First-principles data

Si0.5Ge0.5(100)-(2×1), with one H on each dimer atom, then modified (added HCl: 3.3 per nm²), recoil ejection of H from the surface, kick along the outward normal to the H atom, which has 1 H-Ge bond to the surface and lies 2.10 Å below the highest atom, 1.22 nm² cell at 0 K
functional: DFT (r2SCAN)
length of its H-Ge bond to the surface (before the kick): 1.54 Å
Bader charge of the kicked H (before the kick): -0.27 e